Simulation summary

Ba2Pd6GaBi in C2/m, monoclinic by r2SCAN meta-GGA → Ga 4p electron count per atom (filled states) 2.3, Ga 4p-band center vs. E_F (occupied states) -2.71 eV, Bi 6s electron count per atom (filled states) 1.7, Bi 6s-band center vs. E_F (occupied states) -11.53 eV, Bi 6p electron count per atom (filled states) 3.7, Bi 6p-band center vs. E_F (occupied states) -3.03 eV
C11H10CdN2O5 in P-1, triclinic by r2SCAN+rVV10 → C 2p electron count per atom (filled states) 2.6, VBM-referenced center of mass of the occupied C 2p partial DOS -4.86 eV, O 2p electron count per atom (filled states) 4.8, VBM-referenced center of mass of the occupied O 2p partial DOS -3.40 eV
Ca3TeS2 in P-3m1, trigonal by r2SCAN+rVV10 → Te 5s electron count per atom (filled states) 1.8, VBM-referenced center of mass of the occupied Te 5s partial DOS -10.23 eV, Te 5p electron count per atom (filled states) 5.4, VBM-referenced center of mass of the occupied Te 5p partial DOS -1.75 eV, S 3p electron count per atom (filled states) 5.4, VBM-referenced center of mass of the occupied S 3p partial DOS -2.75 eV
LaPd2Al10 in Fmmm, orthorhombic by r2SCAN meta-GGA → Al 3p electron count per atom (filled states) 2.1, Al 3p-band center vs. E_F (occupied states) -4.16 eV
Y4Ni3FeO12 in P-1, triclinic by r2SCAN+U → Y 4d electron count per atom (filled states) 1.2, Y 4d-band center vs. E_F (occupied states) -3.58 eV, Ni 3d electron count per atom (filled states) 8.1, Ni 3d-band center vs. E_F (occupied states) -3.68 eV, Fe 3d electron count per atom (filled states) 5.6, Fe 3d-band center vs. E_F (occupied states) -6.30 eV
Sc2ZrCo in Pnma, orthorhombic by r2SCAN meta-GGA → Sc 3d electron count per atom (filled states) 1.8, Sc 3d-band center vs. E_F (occupied states) -1.45 eV, Zr 4d electron count per atom (filled states) 3.2, Zr 4d-band center vs. E_F (occupied states) -1.68 eV, Co 3d electron count per atom (filled states) 8.0, Co 3d-band center vs. E_F (occupied states) -1.92 eV
ScGe2TaO8 in I-4m2 by r2SCAN meta-GGA → Ta 5d electron count per atom (filled states) 2.3, VBM-referenced center of mass of the occupied Ta 5d partial DOS -3.73 eV, O 2p electron count per atom (filled states) 5.0, VBM-referenced center of mass of the occupied O 2p partial DOS -2.32 eV
rhombohedral lanthanum aluminium oxide in R-3c, rhombohedral by r2SCAN meta-GGA → O 2p electron count per atom (filled states) 5.0, VBM-referenced center of mass of the occupied O 2p partial DOS -2.14 eV
AgHgGe2O6 in C2/c, monoclinic by r2SCAN meta-GGA → Ge 4p electron count per atom (filled states) 1.0, VBM-referenced center of mass of the occupied Ge 4p partial DOS -4.86 eV, O 2p electron count per atom (filled states) 5.0, VBM-referenced center of mass of the occupied O 2p partial DOS -3.23 eV
Dy5Tl3 in P63/mcm, hexagonal by r2SCAN meta-GGA → Dy 5d electron count per atom (filled states) 1.9, Dy 5d-band center vs. E_F (occupied states) -1.31 eV, Tl 6s electron count per atom (filled states) 1.3, Tl 6s-band center vs. E_F (occupied states) -6.70 eV, Tl 6p electron count per atom (filled states) 2.5, Tl 6p-band center vs. E_F (occupied states) -1.34 eV
Y2MnIr4Ge3 in P-4m2, tetragonal by r2SCAN meta-GGA → Y 4d electron count per atom (filled states) 2.0, Y 4d-band center vs. E_F (occupied states) -2.90 eV, Mn 3d electron count per atom (filled states) 5.6, Mn 3d-band center vs. E_F (occupied states) -2.93 eV, Ir 5d electron count per atom (filled states) 8.1, Ir 5d-band center vs. E_F (occupied states) -3.12 eV
KTlCdGeTe4 in I222, orthorhombic by r2SCAN+rVV10 → K 3p electron count per atom (filled states) 6.0, VBM-referenced center of mass of the occupied K 3p partial DOS -13.67 eV, Tl 6s electron count per atom (filled states) 1.9, VBM-referenced center of mass of the occupied Tl 6s partial DOS -4.65 eV, Tl 6p electron count per atom (filled states) 1.2, Cd 4d electron count per atom (filled states) 10
V3CrB4 in Pmm2, orthorhombic by r2SCAN meta-GGA → V 3d electron count per atom (filled states) 3.9, V 3d-band center vs. E_F (occupied states) -2.72 eV, Cr 3d electron count per atom (filled states) 5.2, Cr 3d-band center vs. E_F (occupied states) -2.76 eV, B 2p electron count per atom (filled states) 2.6, B 2p-band center vs. E_F (occupied states) -4.86 eV
Pd4Au3Pb in I4/mmm by r2SCAN meta-GGA → Pd 4d electron count per atom (filled states) 9.4, Pd 4d-band center vs. E_F (occupied states) -2.56 eV, Au 5d electron count per atom (filled states) 9.7, Au 5d-band center vs. E_F (occupied states) -4.19 eV, Pb 6s electron count per atom (filled states) 1.6, Pb 6s-band center vs. E_F (occupied states) -9.21 eV
Mn3Fe in Amm2 by r2SCAN meta-GGA → Mn 3d electron count per atom (filled states) 5.6, Mn 3d-band center vs. E_F (occupied states) -3.15 eV, Fe 3d electron count per atom (filled states) 6.8, Fe 3d-band center vs. E_F (occupied states) -2.30 eV
Ra4LaIr3O12 in C2/m, monoclinic by r2SCAN meta-GGA → O 2p electron count per atom (filled states) 5.0, VBM-referenced center of mass of the occupied O 2p partial DOS -3.66 eV